Computed values

rev-vdW-DF2//r2SCAN+rVV10 predicts that the reaction HI(g) → I(surface) + 1/2 H2(g) on clean Rh(100) surface after uptake of 10.5 I atoms/nm² (1.15 nm² slab cell) (remark: r2SCAN+rVV10 missed its lab check; a rebuilt layer, which a real surface needn't reach; r2SCAN+rVV10's magnetism here may be an artefact) has a mean reaction energy between zero coverage and this coverage of -1.56 eV.